Simulation summary

RPBE on r2SCAN+rVV10 geometries run on short-circuited thin-film capacitor of (001)-oriented P4mm PbZr0.5Ti0.5O3 contacted by the SrO planes of two SrIrO3(001) electrodes, 17 cation planes thick, ending in (Zr,Ti)O2, ordered alloy, cubic perovskite SrIrO3 strained to fit the film, abrupt single-domain model (remark: the same calculation in r2SCAN+rVV10 missed its lab check; sensitive to spin; a band edge is near the Fermi level in r2SCAN+rVV10, so carriers may spill into the film; includes any change in the interface's bonding) finished: Δφ_Bn on switching P from pointing toward the electrode to pointing away from it = 1.96 eV
PBEsol on r2SCAN+rVV10 geometries run on wurtzite-phase Al0.67Sc0.33N(0001) layer between two aluminum (111) contacts held at the same potential, 8 cation planes thick, ordered alloy with zigzag chains of the rarer cation, fcc Al strained to fit the film, abrupt single-domain model, with 1/3 F added for each outermost cation at its top interface, at the bottom electrode (remark: the same calculation in r2SCAN+rVV10 missed its lab check; an electrode reconstructed; includes any change in the interface's bonding) finished: Δφ_Bn on switching P from pointing toward the electrode to pointing away from it = -0.19 eV
PBEsol with a finer k-mesh on r2SCAN+rVV10 geometries run on ferroelectric Pca2_1 Hf0.5Zr0.5O2(001) film sandwiched between N-terminated WN(0001) electrodes under short-circuit conditions, monodomain ordered-alloy ferroelectric 8 cation layers thick, NiAs-type WN constrained to its in-plane lattice, abrupt interfaces, polarization with respect to Fm-3m fluorite (remark: the same calculation in r2SCAN+rVV10 missed its lab check; the electrode is strained by up to 7.2%; the relaxation didn't fully converge; an electrode reconstructed; includes any change in the interface's bonding) finished: Δφ_Bn on switching P from pointing toward the electrode to pointing away from it = -1.32 eV
PBEsol on r2SCAN+rVV10 geometries run on a shorted capacitor of tetragonal (P4mm) PbZr0.5Ti0.5O3 (001) between Al(001) electrodes, 17 cation planes thick, ending in (Zr,Ti)O2, ordered alloy, fcc Al strained to fit the film, abrupt single-domain model (remark: the same calculation in r2SCAN+rVV10 missed its lab check; carriers spilled into the film in r2SCAN+rVV10, so barriers and fields reflect a pinned band edge, not the interface; includes any change in the interface's bonding) finished: Δφ_Bn on switching P from pointing toward the electrode to pointing away from it = -0.68 eV
LDA on r2SCAN+rVV10 geometries run on a shorted capacitor of wurtzite GaN (0001) between N-ended NbN(111) electrodes, 8 cation planes thick, rock-salt NbN strained to fit the film, abrupt single-domain model (remark: the same calculation in r2SCAN+rVV10 missed its lab check; includes any change in the interface's bonding) finished: Δφ_Bn on switching P from pointing toward the electrode to pointing away from it = 0.36 eV
r2SCAN+rVV10 run on ferroelectric Pca2_1 Hf0.5Zr0.5O2(001) film sandwiched between Ti-terminated TiN(111) electrodes under short-circuit conditions, 8 cation planes thick, ordered alloy, rock-salt TiN strained to fit the film, abrupt single-domain model, polarization counted from cubic fluorite, with 1 O added for each outermost cation at its top interface, at the bottom electrode (remark: this method missed its lab check; a band edge is near the Fermi level in r2SCAN+rVV10, so carriers may spill into the film; includes any change in the interface's bonding) finished: Δφ_Bn on switching P from pointing toward the electrode to pointing away from it = 0.41 eV, change in electron Schottky barrier height on polarization reversal, scaled to a thick film (P away from minus toward the electrode) = 0.51 eV, eff. screening length = 0.041 Å
PBEsol with a finer k-mesh on r2SCAN+rVV10 geometries run on short-circuited thin-film capacitor of (001)-oriented P4mm PbTiO3 contacted by the RuO2 planes of two SrRuO3(001) electrodes, PbO-terminated film of 17 cation planes under -2% biaxial strain, cubic perovskite SrRuO3 electrodes coherently strained to the film, sharp interfaces, monodomain (remark: the same calculation in r2SCAN+rVV10 missed its lab check; sensitive to spin; carriers spilled into the film in r2SCAN+rVV10, so barriers and fields reflect a pinned band edge, not the interface; includes any change in the interface's bonding) finished: Δφ_Bn on switching P from pointing toward the electrode to pointing away from it = 1.42 eV
TASK on r2SCAN+rVV10 geometries run on ferroelectric Pca2_1 ZrO2(111) film sandwiched between Mo-terminated MoN(0001) electrodes under short-circuit conditions, single-domain film of 6 cation layers, sharp interfaces, MoN (NiAs structure) strained to the film lattice, P relative to cubic fluorite (remark: the same calculation in r2SCAN+rVV10 missed its lab check; includes any change in the interface's bonding) finished: Δφ_Bn on switching P from pointing toward the electrode to pointing away from it = 0.25 eV
PBEsol on r2SCAN+rVV10 geometries run on shorted BaTiO3-based FeCAP (P4mm phase, (001) orientation) with Pt(001) electrodes, 17 cation planes thick, ending in BaO, fcc Pt strained to fit the film, abrupt single-domain model (remark: the same calculation in r2SCAN+rVV10 missed its lab check; includes any change in the interface's bonding) finished: Δφ_Bn on switching P from pointing toward the electrode to pointing away from it = -0.40 eV
TASK on r2SCAN+rVV10 geometries run on wurtzite-phase Al0.67Sc0.33N(0001) layer between two platinum (111) contacts held at the same potential, single-domain film of 10 cation layers, minority cations ordered in zigzag chains, sharp interfaces, fcc Pt electrodes strained to the film lattice (remark: the same calculation in r2SCAN+rVV10 missed its lab check; includes any change in the interface's bonding) finished: Δφ_Bn on switching P from pointing toward the electrode to pointing away from it = -0.34 eV
PBEsol on r2SCAN+rVV10 geometries run on ferroelectric Pca2_1 ZrO2(001) film sandwiched between N-terminated VN(111) electrodes under short-circuit conditions, d = 8 cation planes, B1-phase VN strained to be commensurate with the film, one domain, abrupt junctions, P referred to the cubic fluorite parent phase (remark: the same calculation in r2SCAN+rVV10 missed its lab check; the electrode is strained by up to 5.0%; an electrode reconstructed; includes any change in the interface's bonding) finished: Δφ_Bn on switching P from pointing toward the electrode to pointing away from it = -0.46 eV
PBEsol on r2SCAN+rVV10 geometries run on short-circuited thin-film capacitor of (001)-oriented P4mm PbZr0.5Ti0.5O3 contacted by the SrO planes of two SrNbO3(001) electrodes, 17 cation planes thick, ending in (Zr,Ti)O2, ordered alloy, cubic perovskite SrNbO3 strained to fit the film, abrupt single-domain model (remark: the same calculation in r2SCAN+rVV10 missed its lab check; sensitive to the k-mesh; carriers spilled into the film in r2SCAN+rVV10, so barriers and fields reflect a pinned band edge, not the interface; includes any change in the interface's bonding) finished: Δφ_Bn on switching P from pointing toward the electrode to pointing away from it = 0.77 eV